Calculated properties

| crystal | symmetry | system | method | remark | result |
|---|---|---|---|---|---|
| hexagonal tantalum disilicide (TaSi2) | P6222 | freestanding NW (wire axis ∥ [10-10], D = 0.58 nm), 15-atom Ta5Si10 repeat unit | RPBE on rescaled r2SCAN geometries | not checked against measurements; partly reconstructed from the ideal cut | E − E_bulk per atom at 0 K 1.155 eV atom⁻¹; effective surface energy γ_eff at 0 K (excess energy per nominal area) 1.81 J m-2 |
| tetragonal zirconium trialuminide (Al3Zr) | I4/mmm | free-standing (110) slab, 0.71 nm thick,, D0_23 structure, 5-layer slab, both surfaces Al-terminated | RPBE on rescaled r2SCAN geometries | not checked against measurements | formation energy per atom relative to the bulk compound at 0 K (chemical potential of excess atoms taken from aluminum metal) 0.358 eV atom⁻¹; E_excess/A_nominal at 0 K (surplus atoms vs. metallic Al) 1.15 J m-2 |
| hexagonal Al3Ir intermetallic | P63/mmc | freestanding NW (wire axis ∥ [0001], D = 0.63 nm), 16-atom Al12Ir4 repeat unit | r2SCAN meta-GGA | not checked against measurements; partly reconstructed from the ideal cut | E − E_bulk per atom at 0 K 1.068 eV atom⁻¹; effective surface energy γ_eff at 0 K (excess energy per nominal area) 1.78 J m-2 |